At the HSE level, Hf$_{3}$NbAl$_{2}$ (11$\bar{2}$0) (P$\bar{3}$m1, no. 164) (9.5 Å film) shows a work function of 4.42 eV. At the GGA-PBEsol level, FePt$_{3}$Cu$_{2}$ (010) (Cmmm, no. 65) (5.8 Å film) shows a work function of 5.23 eV. At the r²SCAN level, a (001) thin film of NbV$_{6}$Mo$_{2}$ (about 9 Å thick (on the ordered crystal's own axes), with Ta for the outermost V) shows a work function of 3.60 eV. At the vdW-DF3-opt1 level, Au$_{2}$GeBi$_{2}$ (010) (P$\bar{1}$, no. 2) (12.0 Å film) shows a work function of 4.32 eV. According to HSEsol, the (110) surface of TaRu2In (P4/mmm) (4.5 Å film) (remark: doubtful) has a work function of 4.65 eV. At the HISS level, ZrIn$_{2}$Al (100) (I4/mmm, no. 139) (6.2 Å film) shows a work function of 4.27 eV. At the GGA-PBEsol level, MoAlSb (100) (I4mm, no. 107) (3.4 Å film) shows a work function of 4.28 eV. At the r²SCAN level, TiW$_{4}$ (100) (I4/m, no. 87) (10.6 Å film) shows a work function of 4.41 eV. At the rev-vdW-DF2 level, the (110) surface of RuCuAl2 (Fm-3m) (8.4 Å film) shows a work function of 4.91 eV. At the r²SCAN+rVV10 level, RhNiCuZn (110) (F$\bar{4}$3m, no. 216) (4.1 Å film) shows a work function of 4.82 eV. According to DFT-LDA, the (010) surface of ZrTi3N2 (Amm2) (3.5 Å film) has a work function of 3.87 eV. According to r²SCAN, an I substitutional on Se (I$_{\mathrm{Se}}$) (next to 1 Hf and 2 Ti) in a sheet of HfTi$_{2}$VSe$_{8}$ (1 in 16) (remark: doubtful: the k-mesh, or the interpolation on it, may be too coarse) has a work function of 5.75 eV. At the r²SCAN level, Sc$_{3}$Zn$_{4}$Si$_{2}$ (10$\bar{1}$0) (P$\bar{6}$2m, no. 189) (5.6 Å film) shows a work function of 3.47 eV. At the rVV10 level, a nanosheet of Ta$_{2}$CrS$_{6}$ (C2/m, no. 12) (2 layers) shows a work function of 5.44 eV. At the GGA-PBEsol level, half-Heusler TiIrAs (110) (6.2 Å film) shows a work function of 4.23 eV. According to r²SCAN, a (10$\bar{1}$0) thin film of FeCo$_{4}$Pt (about 10 Å thick, with Ni for the outermost Co) has a work function of 4.37 eV. According to GGA-PBEsol, a (110) thin film of TaMn (about 13 Å thick, with Co for the outermost Mn) has a work function of 4.41 eV. At the GGA-PBEsol level, ordered W$_{0.25}$Mo$_{0.75}$ (110) (Fm$\bar{3}$m, no. 225) (6.7 Å film) shows a work function of 4.77 eV. According to r²SCAN, Sc$_{2}$ZrN$_{2}$ (11$\bar{2}$0) (R$\bar{3}$m, no. 166) (9.6 Å film) has a work function of 3.03 eV. At the HSE level, a (110) thin film of La$_{4}$Sc (about 8 Å thick ({100} on the underlying cubic axes), with Y for the outermost La) shows a work function of 2.77 eV. According to DFT-LDA, Au$_{3}$Ag$_{3}$Al$_{2}$ (10$\bar{1}$0) (P$\bar{6}$2m, no. 189) (18.8 Å film) has a work function of 4.70 eV. According to HSE, SrCuGa$_{2}$Al (100) (I$\bar{4}$m2, no. 119) (4.2 Å film) has a work function of 3.23 eV. At the HSE level, a (10$\bar{1}$0) thin film of Pt$_{3}$GeBi$_{5}$ (about 11 Å thick (on the ordered crystal's own axes), with Sb for the outermost Bi) (remark: doubtful: this k-mesh is coarse for a metal) shows a work function of 4.66 eV. According to GGA-PBEsol, the (010) surface of Co6Al5Ge (Cmmm) (12.0 Å film) has a work function of 4.89 eV.